[DD-r2SCAN] alpha-quartz SiO2, defect pair of P substituting for Si and Ga substituting for Si, in its lowest form at each charge (remark: not checked against measurements): relaxation volume in charge state 0 = 1.2 Å^3, slope of the defect formation energy versus biaxial strain in the (001) plane (tensile positive) for charge state 0 = -8 meV/%, strain sensitivity of the defect formation energy under [100] uniaxial tensile stress, signed minimum over orientations (q = 0) = -28 meV/%, strain derivative of the defect formation energy for uniaxial stress along [100] (tensile strain positive), charge state 0, maximum over defect orientations = 27 meV/%
[harmonic transition-state theory on optB88-vdW//rev-vdW-DF2] the reaction Si2H6* → 2 SiH3* on Si-terminated tetragonal MoSi2(112) precovered with 16.9 F per nm², 1.24 nm² cell (remark: the same calculation in rev-vdW-DF2 missed its lab check on clean surfaces' barriers; the layer has a lower arrangement that the search missed; the surface itself rearranges; the layer rearranges into a higher form than its reference, and a lower one may exist; may include a further rebuilding of the surface; only an estimate, as no saddle converged): log10 of the reactive sticking coefficient at 300 °C, neglecting site blocking by the layer = -31.5